Simulation summary

LAK on r2SCAN geometries predicts that a Zn atom (bonded to 3 O; to 4 O without the defect; 2.53 Å from the defect) at an O vacancy (charge 0; the missing O was bonded to 1 In, 1 Ga and 2 Zn; nearest metals Ga at 1.8 Å, In at 2.3 Å, Zn at 2.5 Å, Zn at 2.5 Å and Zn at 3.2 Å) in glassy InGaZnO4 (remark: such values missed their lab check; a learned potential made the glass) has a C_Q (e²qQ/h) of ⁶⁷Zn of 50.7 MHz.